First-principles data

r²SCAN+rVV10 predicts that a 3-atom aluminum nucleus on the clean TiC(100) surface (lowest heaped or upright form) has a smallest Al-Al separation within the cluster of 2.57 Å, a shortest bond length to surface C of 1.95 Å, a sum of the Bader charges of the cluster atoms of 1.38 e, a sum of the Hirshfeld spin moments of the cluster atoms of 0.0 Bohr magnetons and an E<sub>adh</sub> (vs. isolated cluster at its as-adsorbed geometry, positive if bound) of 5.01 eV.